DFT results

Formula, Symmetry, System, Theory, Remark, Theoretical bandgap [eV]
Ba2CaPbSe4, P2/m, -, DD-r2SCANH, -, 3.1
TaMo3C2N2, P-6m2, "(11-20) slab, 5.8 Å film", DFT-HSE06, -, 0.0
Ca3PdGa3Ge2, P-62m, "(10-10) slab, 6.0 Å film", HISS, -, 0.0
Ca2Cu3InSn4, P-4m2, -, SG4, -, 0.0
La6Co2Pd, P-31m, -, r2SCAN+rVV10, -, 0.0
CaRh2GaGe, P4/nmm, "(100) slab, 8.3 Å film", DFT-HSE06, -, 0.0
Al7P4As3, R3, -, DFT-PBEsol, -, 1.4
SrCaY4O8, F-43m, -, DFT-PBEsol, -, 4.0
AgCu2Al4, R-3m, "(10-11) slab, 12.0 Å film", DFT-HSE06, -, 0.0
MgPb2S2Se, P-3m1, -, HISS, -, 0.9
MnSc2FeO6, R-3, -, DFT-PBEsol, not the ground state, 0.0
Mg4Rh2Ag3, P-3m1, "(10-10) surface, 7.7 Å film", PBEsol+DMFT, -, 0.0
Rh5Ni4, I4/mmm, -, DFT-HSE06, -, 0.0
Na4TlI5, Immm, -, DFT-HSE06, -, 3.8
CsCrSe2, R-3m, "(11-20) slab, 7.7 Å film", HISS, -, 1.4
Ag7In3, C2/m, "(100) slab, 7.3 Å film", DFT-HSE06, -, 0.0